{"formula": "(-111) surface of β-ZrF4", "case": "reaction ZrCl* + F* + SiCl4(g) → ZrCl2* + SiFCl3(g) at a top Zr atom (originally bonded to 6 F), 1.80 nm² supercell", "xc": "rev-vdW-DF2//r2SCAN+rVV10", "remark": "not checked against measurements", "reaction energy of the ligand's uptake [eV]": 0.04}
{"formula": "a-In–Ga–Zn–O with cation ratio In:Ga:Zn = 2:3:1", "case": "O atom (bonded to 1 In and 3 Ga; 3.71 Å from the defect) at interstitial H (charge -1; as H on metal; nearest metals Zn at 1.6 Å, Ga at 2.6 Å, Ga at 2.7 Å, Ga at 3.1 Å and Ga at 3.1 Å)", "xc": "LAK on r2SCAN geometries", "remark": "such values missed their lab check; a learned potential made the glass; usually not the lowest form at this charge; the sign means little, as η is near 1", "quadrupole coupling C_Q of ¹⁷O [MHz]": 2.66}
{"formula": "a-In–Ga–Zn–O with cation ratio In:Ga:Zn = 3:1:1", "case": "In atom (bonded to 5 O; 3.11 Å from the defect) at interstitial H (charge +1; as a hydroxyl; nearest metals Zn at 2.4 Å, In at 2.6 Å, Ga at 2.7 Å, In at 3.1 Å and In at 3.1 Å)", "xc": "HSE06 on r2SCAN geometries", "remark": "such values missed their lab check, which had only other elements; a learned potential made the glass", "quadrupole coupling C_Q of ¹¹⁵In [MHz]": 298}
{"formula": "amorphous InGaZnO4", "case": "In atom (with a share of the trapped electrons; neighbours O at 2.04, 2.12, 2.16, 2.29 and 2.52 Å; nearest metal In at 2.85 Å; 4.98 Å from the defect) at interstitial H (charge -1; as a hydroxyl; nearest metals Ga at 2.7 Å, In at 2.8 Å, In at 2.8 Å, Zn at 2.9 Å and In at 2.9 Å)", "xc": "HSE06 ΔSCF on r2SCAN geometries", "remark": "not checked against measurements; a learned potential made the glass; it may ionize in a larger cell; metals trap two of the electrons, and in HSE06 such forms are almost never as stable as charge +1; without the cell's charged background, about 0.2 eV higher per unit of positive charge", "core-level In 3d binding-energy shift (relative to its element's mean in the defect-free film) [eV]": -0.80}
{"formula": "bare 4H-SiC(11-20)", "case": "recoil ejection of C from the surface, outermost surface C, 3-fold coordinated to Si, kicked straight out along the normal, lateral cell area 1.07 nm², 0 K", "xc": "r2SCAN molecular dynamics", "remark": "not checked against measurements", "threshold recoil energy [eV]": 10.7, "ratio of the threshold recoil energy to the frozen-atom removal energy": 1.16}
{"formula": "α-cristobalite SiO2(101) with 4.9 Si-H per nm²", "case": "etch step (*O)3SiH + HF(g) → (*O)2SiHF + *OH (HF breaking the Si-O back bond), 1.63 nm² cell", "xc": "RPBE//r2SCAN+rVV10", "remark": "not checked against measurements", "adsorption energy before reaction (negative if bound) [eV]": -0.04, "reaction energy (from the separated reactants to the product) [eV]": 0.51, "reaction energy (from the separated reactants to the product, at the best site found) [eV]": -0.07}
{"formula": "CaNi4Sn2 intermetallic", "sg": "I4/mcm", "case": "r2SCAN-relaxed structure", "xc": "r2SCAN + spin-orbit coupling", "product ρλ of resistivity and mean free path (constant mean free path, along a) [×10⁻¹⁶ Ω m²]": 21.9, "product ρλ of resistivity and mean free path (constant mean free path, along c) [×10⁻¹⁶ Ω m²]": 11.1, "product ρλ of resistivity and mean free path (constant mean free path, from the conductivity's mean over directions) [×10⁻¹⁶ Ω m²]": 16.5}
{"formula": "missing O atom with Cl added, near the boundary of amorphous SiO2 on amorphous InGaZnO4 (model 2)", "case": "a-InGaZnO4 side of interface 1, d = 2.3 Å", "xc": "r²SCAN", "remark": "one site in one model; the defect moves or rebonds away from this site; an unsure charge correction; a lower structure may be missing; not checked against measurements", "binding energy (positive if bound) relative to a free Cl atom (Fermi level at the VBM of amorphous InGaZnO4) [eV]": 0.42, "binding energy (positive if bound) relative to a free Cl atom (Fermi level at mid-gap of amorphous InGaZnO4) [eV]": 1.17, "binding energy (positive if bound) relative to a free Cl atom (Fermi level at the CBM of amorphous InGaZnO4) [eV]": 1.93}
{"formula": "c-silicon", "case": "substitutional Al atom paired with a Ni interstitial, charge 0, spin 1/2, about Cs symmetry, nucleus: Si with 4 Si at 2.34 to 2.36 Å, 4.48 Å from the atom with the most spin, mean of 2 alike", "xc": "r2SCAN on HSE06 geometries", "net spin on the atom (in its Voronoi cell) [electrons]": 0.018}
{"formula": "a-In–Ga–Zn–O with cation ratio In:Ga:Zn = 5:1:3", "case": "O atom (bonded to 3 In; 2.89 Å from the defect) at an O vacancy (charge 0; the missing O was bonded to 1 Ga and 2 Zn; nearest metals Ga at 1.6 Å, Zn at 1.7 Å, Zn at 1.8 Å, In at 3.0 Å and Ga at 3.4 Å)", "xc": "LAK on r2SCAN geometries", "remark": "such values missed their lab check; a learned potential made the glass", "quadrupole coupling C_Q of ¹⁷O [MHz]": 5.48}
{"formula": "bare Ru(0001)", "case": "reaction SiH2(NEt2)2 → SiH(NEt2)2* + H* (SiH2(NEt2)2 = bis(diethylamino)silane), 1.57 nm² cell", "xc": "rev-vdW-DF2//r2SCAN+rVV10", "remark": "not checked against measurements", "reaction energy (from the separated reactants to the adsorbed products) [eV]": -3.83}
{"formula": "CHCCH(ads) → CHC(ads) + CH(ads) on IrSi(011) with Si termination, axes b < a < c", "xc": "rev-vdW-DF2", "remark": "this method missed its lab check", "activation barrier from the adsorbed reactant [eV]": 1.97}
{"formula": "body-centered cubic niobium", "case": "substitutional Si atom", "xc": "GGA-PBEsol", "remark": "this method makes the host too soft in shear; this method missed its lab check", "slope of the formation energy with tensile biaxial strain in the (110) plane [meV/%]": 30, "slope of the formation energy with tensile strain under uniaxial stress along [100] [meV/%]": 19}
{"formula": "acetone adsorbed on bare Co(0001)", "case": "molecular adsorption, coverage 1.19 nm⁻²", "xc": "vdW-DF2", "shortest bond from adsorbate C to surface Co [Å]": 2.10}
{"formula": "a-HfO2 with an OH site density of 6.7 sites/nm²", "case": "inhibitor layer of HCOOH (bound by HCOOH + OH* → CHO2* + H2O), surface cell area 1.19 nm²", "xc": "optB88-vdW//r2SCAN+rVV10", "remark": "r2SCAN+rVV10 missed its lab check on layers' densities and losses; one patch of a glass that a learned potential made", "saturation coverage (until sites run out or further molecules gain over 1.0 eV less than the first) [molecules per nm²]": 6.7}
{"formula": "gas-phase reaction SiPh(OMe)3 → SiHPh(OMe)2 + HCHO", "xc": "transition-state theory on CCSD(T)//PBE0-D3(BJ)", "remark": "not checked against measurements", "log10 of the high-pressure rate constant in s⁻¹ (200 °C)": -22.5, "log10 of the high-pressure rate constant in s⁻¹ (300 °C)": -16.3, "log10 of the high-pressure rate constant in s⁻¹ (400 °C)": -12.0}